First-principles data

[r2SCAN meta-GGA] Ca6FeN5 [P63/mcm], (10-12) surface, ending in Ca over N, Ca, N, Ca and N, from the bulk band edges: electron affinity = 1.50 eV
[r2SCAN meta-GGA] SrIr4B4 [P42/n], (100) surface, ending in Sr over Ir: work function = 2.25 eV
[r2SCAN+U] MgV2O4 [I41/a], neutral V vacancy, V-rich: defect formation energy = 3.98 eV
[HSE06 hybrid DFT] monoclinic HZO (HfZrO4) [Pc, monoclinic], Sc-Sc pair (Sc_Hf–Sc_Hf), ordered alloy phase (remark: the host may rearrange around Sc_Hf–Sc_Hf(+1)): transition level above valence band (+1/0) = 0.52 eV, transition level below conduction band (+1/0) = 5.06 eV
[r2SCAN+U] triclinic Sr2Cr3O8 [P-1, triclinic], (001)-oriented surface, Sr-terminated, with 4 O beneath: surface energy = 1.05 J/m2
[r2SCAN meta-GGA] monoclinic SrCaYRuO6 [Pc, monoclinic], (010)-oriented surface, O-terminated, with O and Ca beneath: outer atoms move out from slab middle (O) = -0.39 Å
[r2SCAN meta-GGA] rhombohedral YIn(BO3)2 [R-3, rhombohedral], (10-14)-oriented surface, O-terminated, with O and YInB2O2 beneath, from the bulk band edges: ionization energy = 7.12 eV
[r2SCAN+rVV10] monoclinic thallium tellurite (Tl2TeO3) [P2_1/c, monoclinic]: exfoliation energy = 24.9 meV/Å², exfoliation energy = 89 meV/atom, exfoliation energy without relaxing the layer = 30.1 meV/Å²
[r2SCAN with HSE06 band edges] orthorhombic CaMgGe [Pnma, orthorhombic], Co-for-Mg substitution (Co_Mg), at the defect's most favorable μ limit (remark: further charges may be stable): formation energy with Fermi level in mid gap = 0.89 eV
[r2SCAN meta-GGA] hexagonal calcium zinc oxysulfide (CaZnOS) [P6_3mc, hexagonal], self-localized electron (remark: no self-trapped carrier was found): trapping energy = 0.00 eV
[r2SCAN with HSE06 band edges] ZnBe2S3 [Fdd2], Li on Be's site, site 8a at 0 0 0.5 (remark: further charges may be stable): unpaired electrons (charge 0) = 1, unpaired electrons (charge -1) = 0.00
[r2SCAN+rVV10] orthorhombic Ba2ZnS3 [Pnma, orthorhombic], (013)-oriented surface, Zn-terminated, with Ba beneath: outer atoms move out from slab middle (Zn) = -0.40 Å
[r2SCAN with HSE06 band edges] tetragonal SrAgSF [P4/nmm, tetragonal], Cl-for-S substitution (Cl_S) (remark: further charges may be stable; The perfect crystal gains by a distortion that a defect or a carrier set off in another calculation, so it is probably unstable at 0 K, and these numbers are for the undistorted form): transition level above valence band (+1/-1) = 2.05 eV, transition level below conduction band (+1/-1) = 0.27 eV
[r2SCAN with HSE06 band edges] monoclinic gallium niobate (GaNbO4) [C2/m, monoclinic], Si-for-Ga substitution (Si_Ga), at the defect's most favorable μ limit (remark: further charges may be stable): formation energy with Fermi level at valence band top (charge +1) = -3.02 eV, formation energy with Fermi level at valence band top (charge 0) = 1.43 eV
[r2SCAN meta-GGA] bixbyite indium oxide, Zn-Si pair (Zn_In–Si_In) (remark: the host may rearrange around Si_In–Zn_In(+2)): transition level above valence band (+2/+1) = -0.15 eV
[r2SCAN with HSE06 band edges] cubic magnesium nitride (Mg3N2) [Ia-3, cubic], Cu-for-Mg substitution (Cu_Mg), at the defect's most favorable μ limit (remark: further charges may be stable): formation energy with Fermi level in mid gap = 2.37 eV
[r2SCAN with HSE06 band edges] tetragonal MgZn3S4 [I-42m, tetragonal], Zn on the S site (Zn_S), at the defect's most favorable μ limit: formation energy with Fermi level in mid gap = 2.81 eV
[r2SCAN with HSE06 band edges] orthorhombic yttrium molybdate (Y2Mo3O12) [Pba2, orthorhombic], Cl-for-O substitution (Cl_O), Wyck. 4c, x/a = 0.18, y/b = 0.37, z/c = 0.64: unpaired electrons (charge +1) = 0.00, unpaired electrons (charge 0) = 1
[r2SCAN with HSE06 band edges] monoclinic rubidium lithium molybdate (RbLiMoO4) [Cc, monoclinic], O-site vacancy (V_O), 4a position (0.12, 0.06, 0.78), optimal growth conditions for forming this defect: formation energy with Fermi level in mid gap = 1.87 eV
[r2SCAN with HSE06 band edges] cubic Sr6SnO8 [Fm-3m, cubic], native Sn interstitial (Sn_i) (remark: further charges may be stable): emission width at 300 K (electron capture at charge +3) = 0.59 eV
[HSE06 hybrid DFT] monoclinic Sr2Bi2O2Se3 [C2/m, monoclinic], Sn-for-Bi substitution (Sn_Bi) (remark: further charges may be stable): transition level above valence band (+1/-1) = 0.53 eV, transition level below conduction band (+1/-1) = 1.16 eV
[HSE06 hybrid DFT] Mg2CdZnSe4 [I-42m], (110) surface, ending in CdZnSe2 over Se, from the bulk band edges: ionization energy = 6.80 eV
[r2SCAN meta-GGA] tetragonal molybdenum borosilicide (Mo5SiB2) [I4/mcm, tetragonal], (001)-oriented surface, terminated by 2 Mo, with MoB2 beneath: work function = 4.03 eV
[r2SCAN+U] monoclinic BaMo2O2(P2O7)2 [P2_1/c, monoclinic], (10-2)-oriented surface, terminated by O (out of 3 O), with 2 O (out of 3 O) and P beneath, from the bulk band edges: ionization energy = 8.76 eV
[r2SCAN meta-GGA] cubic Ti4Ni2O [Fd-3m, cubic], (111)-oriented surface, terminated by 3 Ti, with TiO3 beneath: work function = 3.42 eV
[r2SCAN meta-GGA] tetragonal CePd2Si2 [I4/mmm, tetragonal], Ni at infinite dilution (remark: it replaces Pd): heat of solution at saturation = 0.21 eV, change of volume = -5.5 Å³ per solute atom
[r2SCAN with HSE06 band edges] chalcopyrite ZnGeP2 [I-42d], interstitial H: transition level above valence band (+1/-1) = 1.25 eV, transition level below conduction band (+1/-1) = 0.64 eV
[r2SCAN with HSE06 band edges] rhombohedral Sr2Ca(BO3)2 [R-3m, rhombohedral], O-site vacancy (V_O), at the defect's most favorable μ limit (remark: further charges may be stable; The perfect crystal gains by a distortion that a defect or a carrier set off in another calculation, so it is probably unstable at 0 K, and these numbers are for the undistorted form): formation energy with Fermi level in mid gap = 1.16 eV
[HSE06 hybrid DFT] stibioclaudetite (SbAsO3), Sn-for-Sb substitution (Sn_Sb): transition level above valence band (+1/0) = 1.21 eV, transition level below conduction band (+1/0) = 3.29 eV, transition level above valence band (0/-1) = 1.67 eV, transition level below conduction band (0/-1) = 2.83 eV
[r2SCAN with HSE06 band edges] La2MgTiO6 [P21/c], Mg vacancy, in the growth that favours it most: formation energy with Fermi level in mid gap = 0.99 eV
[r2SCAN+rVV10] TlS2O6F2 [P-3]: shortest contact between layers = 3.03 Å
[r2SCAN with HSE06 band edges] wurtzite-derived magnesium germanium nitride, O-for-N substitution (O_N), 4a position (0.06, 0.61, 0.37), optimal growth conditions for forming this defect: formation energy with Fermi level in mid gap = 1.37 eV